DFT results

Within HSE, SiGeO4 (C2221) (remark: doubtful: it includes the strain energy of another functional's geometry) is found to have an energy of mixing from SiO2 and GeO2 in the P43212 structure of 15.15 meV/atom.